DFT results

U3Si (I4/mmm) / r²SCAN+SOC / E_f -0.26 eV/atom; vs experiment: U3Si (I4/mcm): formation enthalpy = -22 kcal/mol (298 K)
AgFeIr2 (Fm-3m) / SOGGA / E_f 0.46 eV/atom
C4H4Cl2HgN2 (C2/c) / DFT-LDA / E_f -0.24 eV/atom
Cu6MnO8 (Fm-3m) / DFT-LDA (remark: doubtful: it includes the strain energy of another functional's geometry) / E_f -0.97 eV/atom
C14 NbCo2 (P63/mmc) / DFT (r2SCAN) / E_f -0.09 eV/atom; vs experiment: NbCo2 (Fd-3m): formation enthalpy = -13.7 kcal/mol, or -0.198 eV/atom (298 K)
Au2CuBi (P4/mmm) / hybrid DFT (HSE06) (remark: doubtful: it includes the strain energy of another functional's geometry) / E_f 0.04 eV/atom
NaIn2Cl3 (Immm) / DFT-LDA / E_f -1.26 eV/atom
Mg3Pb4S3Se4 (R3m) / PET-OMAD-S (machine-learned potential) / E_f -0.86 eV/atom
Ti4AlC2Se (P-6m2) / DFT (r2SCAN) / E_f -1.01 eV/atom
SrSn2Se3 (Immm) / DFT (PBEsol) / E_f -0.96 eV/atom
Ga5P2AsSb2 (I-4m2) / PET-OMAD-S+D3(BJ) (machine-learned potential) / E_f -0.19 eV/atom
HfZr2VS8 (C222) / MACE-MPA-0 (machine-learned potential) / E_f -1.18 eV/atom
C6Br3Cl3 (C2/c) / r²SCAN+D3(BJ) / E_f -0.06 eV/atom
Cu2ZnZrSe4 (Ama2) / DFT (PBEsol) / E_f -0.63 eV/atom
GaIn3N2Sb2 (Pm) / r²SCAN+rVV10 / E_f -0.05 eV/atom
PbVF6 (R-3m) / GAM / E_f -2.70 eV/atom
Pb2CuInO3S (P4/nmm) / DFT (PBEsol) / E_f -0.93 eV/atom
InAl2GaN3As (Pm) / DFT (PBEsol) / E_f -0.58 eV/atom
Hf4CO (Pmmm) / hybrid DFT (HSE06) (remark: doubtful: it includes the strain energy of another functional's geometry) / E_f -1.23 eV/atom
Ta3NbMo2 (I4/mmm), I4/mmm chemical order, 56% hetero-pairs / DFT (r2SCAN) / E_f -0.12 eV/atom
Ag3PS4 (P-43m) / DFT (PBEsol) / E_f -0.15 eV/atom
Y2Ru6Al3B (P-6m2) / hybrid DFT (HSE06) (remark: doubtful: it relaxed to a cell whose proportions differ from the given one's by over 8%) / E_f -0.42 eV/atom
Ni7Li3 (C2/m) / BEEF-vdW / E_f 0.00 eV/atom
CdAl2B6 (P6/mmm) / hybrid DFT (HSE06) / E_f 0.20 eV/atom